Ba₂Pd₂TeSe [C2/m] by optB88-vdW (remark: doubtful: it includes the strain energy of another functional's geometry) -> E_mix (ref. BaPdTe and BaPdSe, both P63/mmc) 7.995 meV per atom